First-principles data

Q: What does HISS give for the Zn_Ga–In_Ga complex in wurtzite GaN in P6_3mc, hexagonal (net spin 1 μB at charge 0 and 0 μB at charge -1) (remark: this method missed its lab check)?
A: The transition level ε(0/-) measured from the VBM is 0.69 eV and the transition level ε(0/-) measured down from the CBM is 3.37 eV.